{"formula": "a Si dangling bond (backed by two O and one Si) near the interface of SiO2 on Si(110)", "case": "1.4 Å into the amorphous SiO2 from interface 1, total charge 0, reaction: Si• + HCl → Si-Cl + H", "xc": "hybrid DFT (HSE06)", "remark": "one path at one site in one model; not checked against measurements", "ΔE_IS vs. DB⁰ + HCl(g) [eV]": 0.64, "energy of the transition state with respect to the neutral dangling bond plus free HCl [eV]": 1.32, "relative energy of the final state (zero: separated neutral dangling bond and HCl gas molecule) [eV]": 0.63, "reaction energy referenced to isolated reactants, with the products fully separated [eV]": 0.50}